At the MACE-MPA-0 (machine-learned potential) level, NbW$_{3}$S$_{4}$Te$_{4}$ [Pm] (remark: doubtful: it includes the strain energy of another functional's geometry) shows a ΔH$_{f}$ of -0.44 eV per atom. According to DFT-PBE, ReMo$_{2}$TaS$_{8}$ [P3m1] has a magnetic moment of 0.02 μ_B/atom. According to optB88-vdW, Ag2FBr [Amm2] (at 4 GPa) has a calculated bandgap energy of 0.00 eV. According to DFT-r2SCAN, YScO3 [I4/mcm] has a V/N of 12.4 Å³/atom. According to LAK, ordered In$_{0.5}$Ga$_{0.5}$Sb [Cm] (remark: doubtful: it includes the strain energy of another functional's geometry) has a ΔH$_{f}$ of -0.28 eV per atom. According to r2SCAN+D4, GaCu$_{2}$Ag [P4/mmm] has an electronic density of states near the Fermi level (within about 0.2 eV) of 0.250 states/eV per atom and a ⟨v$_{F}$⟩ of 11.03 10⁵ m/s. According to DFT-PBEsol, half-Heusler MgCuBi [F-43m] (+2.25% biaxial strain in the (110) plane, other dimensions held) has a calculated bandgap energy of 0.00 eV. According to HSEsol, B$_{2}$NP [P3m1] (+3% uniaxial strain along [0001], other dimensions held) has a calculated minimum vertical band gap of 1.520 eV. At the PET-OMat-S (machine-learned potential) level, ordered In$_{0.5}$Ga$_{0.5}$As [P3m1] (remark: without LO-TO splitting) shows a top zone-centre optical mode of 229 cm^-1. At the DFT (LDA) level, NiPt$_{2}$IrSi$_{4}$ [Pm] (+3% biaxial strain in the (100) plane, other dimensions held) shows an electronic density of states near the Fermi level (within about 0.2 eV) of 0.282 states/eV per atom, a strain energy E$_{s}$ of 32.74 meV per atom and a ⟨σ$_{∥}$⟩ (tension positive) of 12.10 GPa. At the DFT-PBE level, AlGa$_{5}$N$_{6}$ [R3] (+1.6% uniaxial strain along [0001], other dimensions held) shows a mean nearest-neighbour distance of 1.949 angstrom, a shortest Al nearest-neighbour distance of 1.914 angstrom and a maximum distance from Al to its first-shell neighbors of 1.938 angstrom. According to DFT-PBE, Ag$_{3}$RbO$_{2}$ [P$\bar{3}$m1] has a V/N of 26.0 Å³/atom. Experimentally, unstrained H2CoO2 (CdI2 type, P-3m1) has a = 3.179, c = 4.609 Å. Experimentally, unstrained H2CoO2 (β, C6 type, P-3m1) has a density of 3.81 g/cm³. According to r2SCAN+rVV10, H2CoO2 [P-3m1] (+0.8% biaxial strain in the (0001) plane) has a lattice parameter along the a axis of 3.145 angstrom, a length of lattice vector c of 4.481 angstrom, a crystal density of 4.021 g/cm^3, a mean nearest-neighbour distance of 1.193 angstrom, a shortest O nearest-neighbour distance of 0.969 angstrom and a maximum distance from O to its first-shell neighbors of 0.969 angstrom. According to DFT (LDA), SiGe [Pmma] (-3% biaxial strain in the (100) plane, other dimensions held) (remark: doubtful: the gap is so narrow that the bands may be crossed or inverted) has a calculated minimum vertical band gap of 0.045 eV. According to PET-OMat-S (machine-learned potential), Co$_{2}$Al$_{2}$WTi [Pm] has a ΔH$_{f}$ of -0.29 eV per atom. According to DFT-PBE, Ni$_{5}$PtFeMn [P4/mmm] has a calculated bandgap energy of 0.00 eV. At the DFT-PBE level, Ni3Sn4 [C2/m] (at 1.5 GPa) shows a maximum distance from Ni to its first-shell neighbors of 2.766 angstrom and a relative volume variation of -1.473 %. Measurements on unstrained HfS2 (P-3m1) find a band gap of 2.0 eV (indirect). At the DFT-HSE06 level, HfS2 [P-3m1] (on the lattice of HfSe2) shows a calculated bandgap energy of 2.14 eV. According to DFT-PBEsol, Sn$_{2}$GeS$_{3}$ [P$\bar{3}$m1] has a ΔH$_{f}$ of -0.38 eV per atom. At the DFT-PBE level, PbSiGe$_{2}$ [P3m1] (on the lattice of SnSiGe2) shows an electronic density of states near the Fermi level (within about 0.2 eV) of 0.139 states/eV per atom. At the DFT (LDA) level, Al$_{2}$InBP$_{4}$ [R3m] (remark: without LO-TO splitting) shows a top zone-centre optical mode of 729 cm^-1. At the PET-OMat-S (machine-learned potential) level, Sn5C4Ge [Imm2] (remark: without LO-TO splitting) shows a top zone-centre optical mode of 586 cm^-1. According to DFT-r2SCAN, ordered Sn$_{0.5}$Si$_{0.5}$O$_{2}$ [P2] (+2% uniaxial strain along [010]) has a hole effective mass m$_{h}$* harmonically averaged over directions of 4.902 m_0, a strain energy E$_{s}$ of 0.326 meV per atom and a uniaxial normal stress (compression negative) of 0.699 GPa. According to GLLB-SC, ordered ZrBr$_{2.5}$Cl$_{1.5}$ [P1] (+2.4% biaxial strain in the (010) plane) (remark: doubtful) has an effective mass of electrons of 4.07 m_0.